Calculated properties

- strontium chromium niobium oxide (Sr2CrNbO6) (space group C2/m), spins alternating (110) planes: GGA-PBEsol largest spin moment on one atom 2.532 μB, energy relative to the ferromagnetic start -75.07 meV per Cr atom
- intermetallic CoPt7 (space group Fm-3m): GGA-PBEsol largest spin moment on one atom 2.071 μB, magnetocrystalline anisotropy (positive for an easy axis) 0.000 meV/atom, magnetocrystalline anisotropy per volume (positive for an easy axis) 0.000 MJ/m³, orbital moment of the most magnetic element 0.029 μB, Poisson's ratio (Hill average) 0.354, longitudinal speed of sound in a polycrystal 4.431 km/s
- Pb2FeC6N6 (space group P-3): mBEEF electron effective mass 1.61 m_e
- intermetallic Nb2Co7 (space group C2/m): r²SCAN (remark: doubtful) magnetic moment 1.08 μB/atom
- Nb2WReSe8 (space group Pmm2): rVV10 formation energy -0.53 eV/atom
- intermetallic ZrRh6Al (space group P4/mmm): BLYP density of states within about 0.2 eV of the Fermi level 0.777 states/eV per atom
- InSbSSe2 (space group P3m1): PET-OMAD-S+D3(BJ) (machine-learned potential) bulk modulus 54 GPa
- AuHf4GeC2 (space group P-6m2): PET-OMat-S (machine-learned potential) (remark: without LO-TO splitting) highest zone-center phonon 559 cm-1